DFT results

compound & symmetry & system & theory & nearest-neighbor distance of K at the dislocation core, charge state 0 [angstrom] & net atomic charge of K at the dislocation core from Löwdin population analysis, charge state 0 [e] & m_Hirshfeld(K) at the dislocation core, q = 0 [μB] & distance from the dislocation core center to the most stable site, q = 0 [angstrom] & excess Voronoi volume of its most stable site in the clean dislocation core, for charge state 0 [%] \\
\hline
Si & No. 227 & K interstitial at the interstitial-type Frank partial dislocation, Burgers vector 1/3⟨111⟩, line along ⟨110⟩, fault plane (111), core structure: 5/7 ring, with every atom fourfold, one defect per 15.4 Å of line & DFT (r2SCAN) & 2.9 & 0.81 & 0.01 & 2.7 & 4.2 \\